First-principles data

Formula, Space group, Case, Theory, Remark, Result
zinc-blende InSb, -, N at an interstitial site, r²SCAN+rVV10 with HSE06 band edges, "an unsure finite-size correction; a lower state may be missing; spin-orbit coupling matters here, and is left out; this method missed its lab check", transition level above valence band (+1/0) 0.15 eV; transition level below conduction band (+1/0) 0.21 eV
BN, "F4̄3m, No. 216", F incorporated on the N sublattice, HSE06 hybrid DFT, the host's gap may be too narrow, transition level above valence band (+2/+1) 3.86 eV; transition level below conduction band (+2/+1) 1.93 eV; transition level above valence band (+1/0) 4.76 eV; transition level below conduction band (+1/0) 1.03 eV
adatom of H on the Se face on free-standing monolayer WSSe (Janus 2H), -, -, rev-vdW-DF2, the same atoms are lower as another defect; such values missed their lab check, transition level above valence band (+1/0) 0.62 eV; transition level below conduction band (+1/0) 1.12 eV; transition level relative to the vacuum level (+1/0) -5.02 eV; transition level above valence band (0/-1) 1.35 eV; transition level below conduction band (0/-1) 0.39 eV; transition level relative to the vacuum level (0/-1) -4.29 eV
diamond cubic Si, Fd-3m, "Sn on Si's site next to a vacancy of Si, net spin 2 μB at charge 0 and 1 μB at charge -1", r2SCAN meta-GGA, it has rearranged away from the named sites; the spin is unsure; this method missed its lab check, transition level above valence band (0/-1) 0.48 eV; transition level below conduction band (0/-1) 0.29 eV
single Mo atom inserted into an amorphous SiCN:H network with 39 at.% H, -, mean over cells' lowest sites, HSE06 on r²SCAN geometries, not checked against measurements; the glass is a bond-switching model, transition level above valence band (+3/+2) 0.10 eV; transition level above valence band (+2/+1) 1.03 eV; transition level above valence band (+1/0) 1.77 eV
monoclinic ZrO₂, -, "Cl incorporated on the O sublattice, in its lowest form at each charge", DD-r²SCAN, not checked against measurements, transition level above valence band (+1/0) 5.33 eV; pressure coefficient of the transition level's height above the valence band (+1/0) 22 meV/GPa; pressure coefficient of the transition level's depth below the conduction band (+1/0) -20 meV/GPa
monoclinic Ga₂O₃, -, "H-vacancy pair (Hᵢ–Va_O), on the O site with 3 Ga neighbours at a mean 1.91 Å, net spin 1 μB at charge +2 and 0 μB at charge +1, in a metastable form at charge +1", r2SCAN meta-GGA, one charge is never the lowest (negative U); the pair isn't bound at some charges; this method missed its lab check, transition level above valence band (+2/+1) 1.30 eV; transition level below conduction band (+2/+1) 1.72 eV
substitutional Ag on the Se site in freestanding 2H-MoSe₂ monolayer, -, -, dielectric-dependent range-separated hybrid r²SCAN, such values missed their lab check, transition level above valence band (+1/0) 0.89 eV; transition level below conduction band (+1/0) 1.54 eV; transition level relative to the vacuum level (+1/0) -5.09 eV; transition level above valence band (0/-1) 1.74 eV; transition level below conduction band (0/-1) 0.69 eV; transition level relative to the vacuum level (0/-1) -4.24 eV